When atomic F coadsorbed with 3.9 preadsorbed CO per nm² on Ir(111) (in-plane cell area 1.03 nm²) is calculated with rev-vdW-DF2, the shortest bond from adsorbate F to surface Ir is 1.98 Å.